Calculated properties

According to DFT-r2SCAN, a (110)-oriented surface of Zr-Rh-Au compound Zr$_{2}$RhAu$_{3}$ [P4/mmm] has a work function of 4.23 eV.